Calculated properties

crystal & space group & case & theory & remark & highest zone-center phonon [cm⁻¹] \\
\hline
La₂PdZnAs₂O₂ & P4̄m2 & +1.6% [100] uniaxial strain, lateral dimensions fixed & MACE-MPA-0 (machine-learned potential) & without LO-TO splitting & 388 \\
Cd₄Mg₂Se₃STe₂ & C2 & - & hybrid DFT (HSE06) & without LO-TO splitting & 306 \\
iron disilicide & P4/mmm & under uniaxial strain of -1% in the [001] direction & vdW-DF3-opt1 & without LO-TO splitting & 565 \\
Sr₃STe₂ & I4/mmm & - & PET-MAD-S 1.6 (machine-learned potential) & without LO-TO splitting & 221 \\
WPtAg intermetallic & P4/nmm & - & DFT (r2SCAN) & without LO-TO splitting & 219 \\
strontium silver lead chloride SrAg₂PbCl₆ & R3̄ & under uniaxial strain of +0.75% in the [11̄00] direction & hybrid DFT (HSE06) & without LO-TO splitting & 223 \\
NaFeO₆Br & P312 & - & LDA+U & without LO-TO splitting & 733 \\
ZrRh2Li & P4/mmm & +2.4% shear strain between [110] and [001] & DFT (PBEsol) & without LO-TO splitting & 457 \\